Calculated properties

compound	space group	functional	result
NaFeCl5	No. 15	r2SCAN+U+rVV10	effective mass of holes at an angle of 3° to [10−1] 2.0 m_e; hole effective mass along [010] 6.5 m_e; effective mass of holes at an angle of 14° to [101] 7.7 m_e
Rb2PtTe2	No. 71	r2SCAN+rVV10	a-axis hole mass m_h,a 0.57 m_e; hole effective mass along [010] 1.8 m_e; effective mass of holes in the c direction 18 m_e